{"formula": "amorphous-phase InGaZnO4", "case": "Ga atom (neighbours O at 1.88, 1.90, 1.95 and 2.01 Å; H at 1.67 Å; nearest metal In at 2.95 Å; 1.67 Å from the defect) at an O vacancy holding two H (charge 0; as two H on metals; the missing O was bonded to 2 In, 1 Ga and 1 Zn; nearest metals Ga at 2.1 Å, In at 2.2 Å, Zn at 2.3 Å, In at 2.5 Å and Zn at 3.2 Å)", "xc": "r²SCAN", "remark": "such values missed their lab check; a learned potential made the glass; the sign means little, as η is near 1", "gallium-71 quadrupolar coupling C_Q [MHz]": 8.3, "electric field gradient asymmetry parameter": 0.96}